Computed values

At the DFT-r2SCAN level, Ti2Mn3Fe (R-3m) (on the lattice of Sc2Mn3Fe) (remark: doubtful) shows a DOS near E$_F$ (about ±0.2 eV) of 0.651 states/eV per atom, a spin polarization ratio near the Fermi energy of 50.00 % and a maximum local spin moment of 2.310 μ_B.
According to DFT-r2SCAN, BaCu$_2$BP (I4mm, No. 107) has a theoretical density of 5.730 g cm⁻³, an average nearest-neighbour interatomic distance of 2.374 Å, an a-axis length of 3.898 Å, a unit cell dimension c of 11.68 Å and a ⟨d⟩ from the Cu site to its 4 NNs of 2.209 Å.
According to PET-OMAD-S (machine-learned potential), MgVN$_2$ (R-3m, No. 166) has a ΔE$_f$ of -1.1 eV atom⁻¹.
According to DFT-HSE06, BaSrO$_8$ (C2, No. 5) has a volume per atom of 13 Å³/atom.
According to GAM, In$_3$AlAs$_2$Sb$_2$ (P3m1, No. 156) (+2% [0001] uniaxial strain, lateral dimensions fixed) has a frequency of the lowest Γ-point optical mode (negative values denote imaginary frequencies) of 33.19 cm⁻¹.
At the DFT-r2SCAN level, SrAl2P2 (P63/mmc) shows a volume per atom of 23 Å³/atom.
At the DFT (LDA) level, Nb$_3$WS$_8$ (R-3m, No. 166) shows a DOS near E$_F$ (about ±0.4 eV) of 0.508 states/eV per atom.
At the HISS level, Sc$_3$VP$_4$ (P3m1, No. 156) shows a volume per atom of 18 Å³/atom.
At the AM05 level, InGa2Sb3 (Imm2) shows a calculated band gap of 0.0 eV.
At the PET-OMat-S (machine-learned potential) level, Ag$_2$CuSiSSe$_3$ (Cm, No. 8) shows a B$_0$ of 57 GPa.
According to DFT-PBEsol, MgInNO (Pmc2$_1$, No. 26) has a B$_0$ of 119 GPa.
According to BLYP, WPt2 (Immm) (remark: without LO-TO splitting) has a top zone-centre optical mode of 167 cm⁻¹.